compound, space group, case, method, remark, result
HF attack on an YCl2(H2O)-OY(OH)2(H2O) cluster representing Y2O3 with Y–O bond rupture in aqueous medium, -, "plus 3 explicit H2O, etchant conc. 1 M, route beginning with attachment of the incoming group to the metal", ωB97M-V/SMD//B3LYP-D4, "this method missed its lab check; includes the metal's uptake of water; the metal may hold too few waters; forms with a further bridge, which can be much lower, were left out", "ΔG of the reactant complex vs. separated reactants (25 °C) -116.6 kJ mol⁻¹; Gibbs free energy of the first transition state (Y-F bond formation) relative to the separated reactants at 25 °C -95.9 kJ mol⁻¹; ΔG(INT1) at 25 °C relative to separated reactants (scissile bond intact, incoming non-water ligand coordinated to the metal) -133.9 kJ mol⁻¹; ΔG‡ of TS2 (2 H transfers) measured from the separated reactants at 25 °C -93.6 kJ mol⁻¹; relative Gibbs energy ΔG of INT2 (bond uncleaved, incoming non-water group bound to the metal, 25 °C, separated reactants as zero) -94.4 kJ mol⁻¹; G_rel of the 3rd TS (Y-O bond-breaking step, T = 25 °C, zero at isolated reactants) -87.7 kJ mol⁻¹"
polar orthorhombic (Pca21) HfO2 with La on 12.5% of the cation sites and compensating vacancies on 3.12% of the O sites, -, "(001) film at -2% biaxial strain, one quasi-random Hf28La4O62 cell, single domain, axis 1 the long one and 3 along the polarization as counted from fluorite", r2SCAN+rVV10, the polar phase is strongly distorted, "clamped-ion piezoelectric stress constant e33 0.44 C/m²; e33 − e33^(0), with e33^(0) the clamped-ion term -0.33 C/m²; clamped-ion elastic stiffness constant c33 456 GPa"
cubic In2O3, -, "osmium replacing indium (Os_In), most stable configuration of each charge state", DD-r2SCAN, the supercell may bias an open shell's anisotropy; not checked against measurements, "lowest diagonal component of the elastic dipole tensor in its principal axes, for charge state +1 and a Fermi level at the valence band edge (positive if it swells the crystal) -6.4 eV; intermediate principal value of the force dipole tensor (elastic dipole, positive for dilation of the crystal) in the +1 charge state, EF at the valence band top -5.7 eV; highest principal component of the elastic dipole tensor, P_max (charge state +1, Fermi level at the valence band maximum, positive for expansion of the host) -4.3 eV"
wurtzite GaN, P63mc, "In on Ga's site next to interstitial H, charge +1, Cs symmetry, local vibrational mode: the highest of 6, mainly a stretch of N-H", r²SCAN, -, deuterium isotopic shift Δν in the harmonic approximation (D substituted for the defect H) -880.6 cm⁻¹; ratio of harmonic wavenumbers before and after replacing the H atom in the defect with deuterium 1.369; ν_harm(¹⁵N) − ν_harm(¹⁴N) for substitution of one N at a distance of 1.03 Å from the defect H -7.2 cm⁻¹
InGaZnO4 (R3m) with Ti on 11.1% of the Ga sites (1.4×10²¹ cm⁻³), -, "crystal with Ga and Zn in separate layers, periodic array of neutral dopants, at the undoped r2SCAN lattice, no spin-orbit coupling", r²SCAN, the same calculation in HSE06 missed its lab check, "rigid-band blue shift of the absorption edge of the undoped host at the same electron density 1.350 eV; electron optical mass (pristine host, rigid-band model, same carrier concentration) 0.467 mₑ; unscreened plasma frequency ħω_p (rigid-band model of the undoped host, same electron density) 2.01 eV"
rutile GeO2, P42/mnm, "As on Ge's site next to F on O's site, in its lowest form at each charge", HSE, not checked against measurements, ΔEf (q = 0) at a hydrostatic volume change ΔV/V0 = -1.5% 250 meV; ΔEf (q = 0) at a hydrostatic volume change ΔV/V0 = +1.5% -246 meV; change in defect formation energy at -2% biaxial strain in the (001) plane for charge state 0 387 meV; change in defect formation energy at +2% biaxial strain in the (001) plane for charge state 0 -344 meV; ΔEf (q = 0) at -1% strain under uniaxial stress along [100] 48 meV; ΔEf (q = 0) at +1% strain under uniaxial stress along [100] -53 meV
amorphous Si2N2O network, -, "one triplet O2 molecule, static structure, most stable location in one simulation box, center-to-nearest-atom distance in undisturbed glass: 2.58 Å, shortest O···O contact: 2.54 Å", r2SCAN+rVV10, a learned potential made the glass; the search can miss sites where the gas takes an electron or reacts, rigid-host harmonic ω_max of the guest 1610 cm⁻¹; 2nd largest harmonic wavenumber of the guest species with the host immobilized 220 cm⁻¹; 3rd highest harmonic vibrational wavenumber of the guest in the rigid glass 150 cm⁻¹; 4th largest harmonic wavenumber of the guest species with the host immobilized 110 cm⁻¹; 5th largest harmonic wavenumber of the guest species with the host immobilized 90 cm⁻¹; 6th largest harmonic wavenumber of the guest species with the host immobilized 80 cm⁻¹
reaction TiCl3(NH3)(g) → TiCl2(NH3)(g) + Cl(g), -, -, PBE0-D3(BJ)//ωB97X-D3(BJ), not checked against measurements, energy required to break the bond at T = 0 K 4.44 eV
WOCl3 adsorbate on the silicon-terminated (112) face of tetragonal-phase WSi2, -, -, optB88-vdW//rev-vdW-DF2, "the same calculation in rev-vdW-DF2 missed its lab check; the surface itself rearranges; some starts fell apart, so it may be short-lived", "adsorption energy (negative values indicate binding) -3.04 eV; formation energy relative to W(s), HCl(g), H2O(g) and H2(g) -3.62 eV"
CdTe, -, -, GGA-PBEsol, -, Cd self-force constant (same in all directions) 4.8 eV/Å²
methylated a-SiO2 (SiOCH model) with 2.8 Si-CH3 and 1.4 OH per nm², -, "reaction OH* + HCOOH → O2CH* + H2O, 10 Pa gas pressure, 1.45 nm² cell", transition-state theory on HSE06-D3(BJ)//r2SCAN+rVV10, not checked against measurements; one patch of a glass that a learned potential made; the slab may have a lower form, Arrhenius activation energy for product desorption into the gas phase at 250 °C 0.23 eV; base-10 logarithm of the product desorption rate constant in s⁻¹ at 250 °C 12.7
F-terminated amorphous Al2O3 (7.2 F nm⁻²), -, "reaction F* + MoOCl4 → Cl* + MoOFCl3, surface cell area 1.11 nm²", HSE06-D3(BJ)//r2SCAN+rVV10, r2SCAN+rVV10 missed its lab check on barriers; a lower path may exist; includes a rearrangement of the surface; one patch of a glass that a learned potential made; the slab has a lower form, ΔE‡ (from the adsorbed state) 0.99 eV